Formula  Symmetry  Theory  Remark  Result
Se8 Sn1 Ta2 Zr1  P2/m, #10  SevenNet-l3i5 (machine-learned potential)  doubtful: it includes the strain energy of another functional's geometry  formation energy -0.79 eV per atom
Ir4 Pd1 Sc5  P4/mmm, #123  PBEsol  -  density of states within about 0.2 eV of the Fermi level 0.318 states/eV per atom
Al1 Ga2 Gd1 Ni4  R$\bar{3}$m, #166  MS-PBEl  -  theoretical band gap 0.00 eV
Co1 Fe4 Pt3  P4/mmm, #123  BEEF-vdW  -  density of states within about 0.2 eV of the Fermi level 0.767 states/eV per atom; spin polarisation near the Fermi level -55.46 %; largest spin moment on one atom 2.904 μB